Hf2ZnC (Cmcm), (001) surface, 4.5 Å film by GGA-PBEsol => density of states within about 0.2 eV of the Fermi level 0.686 states/eV per atom
monoclinic Sn4Pd2La3 (#12), (010) surface, 7.0 Å thin film by r2SCAN+SOC => density of states within about 0.2 eV of the Fermi level 0.889 states/eV per atom
CoTeBr (Pmmn), sheet, 2 layers by vdW-DF => density of states within about 0.2 eV of the Fermi level 0.466 states/eV per atom, largest spin moment on one atom 0.017 μB
cubic AlMo2Ti (#216) by vdW-DF-cx => density of states within about 0.2 eV of the Fermi level 1.070 states/eV per atom, mean Fermi velocity 2.452 10⁵ m/s
Au3InGaSb, (100) film, about 8 Å thick (on the ordered crystal's own axes), with Cd for the outermost In by SG4 => density of states within about 0.2 eV of the Fermi level 0.246 states/eV per atom
cubic RuPu (#221), (110) surface, 4.7 Å thin film by PBEsol+SOC (remark: doubtful) => density of states within about 0.2 eV of the Fermi level 2.937 states/eV per atom, largest spin moment on one atom 4.421 μB, largest orbital moment on one atom, in size 2.203 μB
Sr3AgIn, (001) film, about 11 Å thick ({110} on the underlying tetragonal axes), with Tl for the outermost In by MVS (remark: doubtful) => density of states within about 0.2 eV of the Fermi level 0.786 states/eV per atom
CuAu2, (001)-cut slab, about 11 Å thick, with palladium in place of the outermost gold by DFT-LDA => density of states within about 0.2 eV of the Fermi level 0.511 states/eV per atom
SrPdP (P-6m2), (11-20) surface, 6.1 Å film by HSE06 hybrid DFT => density of states within about 0.2 eV of the Fermi level 0.617 states/eV per atom
tetragonal Rh4TiHf5 (#123) by MVS => density of states within about 0.2 eV of the Fermi level 0.771 states/eV per atom
orthorhombic Cu7Ag2 (#71) by GGA-PBEsol => density of states within about 0.2 eV of the Fermi level 0.274 states/eV per atom
tetragonal In3AuZr4 (#123), (110) surface, 11.0 Å thin film by HSE06 hybrid DFT => density of states within about 0.2 eV of the Fermi level 0.745 states/eV per atom
MnPt2Cu6 (C2/m), (100) surface, 21.0 Å film by BEEF-vdW (remark: not the ground state) => density of states within about 0.2 eV of the Fermi level 0.391 states/eV per atom, spin polarisation near the Fermi level -8.21 %, largest spin moment on one atom 3.568 μB
MnYGe, (001)-cut slab, ≈14-Å-thick layer with the outermost Y substituted by La, indices in the ordered crystal's lattice basis by HISS => density of states within about 0.2 eV of the Fermi level 0.312 states/eV per atom, spin polarisation near the Fermi level -31.74 %, largest spin moment on one atom 4.038 μB
tetragonal Pd3Ir (#139), (100) surface, 5.8 Å thin film by HSE06 hybrid DFT => density of states within about 0.2 eV of the Fermi level 0.864 states/eV per atom
monoclinic Sn6Au2NiPd (#14), (010) surface, 9.6 Å thin film by r2SCAN+rVV10 => density of states within about 0.2 eV of the Fermi level 0.453 states/eV per atom